Computed values

## PtNb2Ta2 (Cm)
r²SCAN+SOC results
remark: doubtful: it includes the strain energy of another functional's geometry
excess enthalpy over a mechanical mixture of C2/m Nb4Pt and C2/m Ta4Pt: 0.442 meV per atom